DFT results

Task: estimate the r2SCAN+rVV10 result for one C atom on free-standing pristine monolayer 1H-WS2 (where it lands).
Answer: guest–midplane distance 3.25 Å, partial charge on C (Bader) -0.23 e, m_C within the PAW augmentation sphere 0.72 μ_B, smallest separation between the guest carbon and any sulfur atom of the host sheet 1.71 Å, maximum displacement of the membrane atoms 0.03 Å and total spin magnetic moment 2 μ_B

Task: estimate the r2SCAN+rVV10 result for isolated Nb atom on a suspended pristine 1T-ZrS2 monolayer (TS for passing through the sheet).
Answer: distance of the atom from the monolayer mid-plane 0.02 Å and Hirshfeld atomic spin moment, Nb 0.01 μ_B

Q: What does r2SCAN+rVV10 give for one Li atom on free-standing pristine monolayer 1H-WSe2, at 2% biaxial tension (at its adsorption site) (remark: this method missed its lab check)?
A: The distance of the atom from the monolayer mid-plane is 3.11 Å.

Q: What does r2SCAN+rVV10 give for one In atom on suspended graphene with a C mono-vacancy under 2% tensile biaxial strain (at its adsorption site) (remark: this method missed its lab check)?
A: The distance of the atom from the monolayer mid-plane is 1.93 Å.

Task: estimate the r2SCAN+rVV10 result for single Ga atom on freestanding 1H-WSe2 monolayer with two adjacent Se column vacancies (four Se atoms missing) (at the lowest-energy site).
Answer: distance of the atom from the monolayer mid-plane 1.40 Å, atoms-in-molecules (AIM) charge on Ga 0.11 e, Hirshfeld atomic spin moment, Ga 0.01 μ_B, total magnetic moment 1 μ_B and shortest Ga–W distance d_min 2.44 Å

Q: What does r2SCAN+rVV10 give for one Mn atom adsorbed on 2% biaxially tensile-strained free-standing pristine monolayer h-BN (at its adsorption site) (remark: this method missed its lab check)?
A: The distance of the atom from the monolayer mid-plane is 3.44 Å.

Q: What does rev-vdW-DF2 give for single Sr atom on unsupported 1H-phase TaS2 monolayer with one Ta atom removed (adsorption minimum, atom coming from beneath the sheet) (remark: the same calculation in r2SCAN+rVV10 missed its lab check)?
A: The distance of the atom from the monolayer mid-plane is 3.23 Å.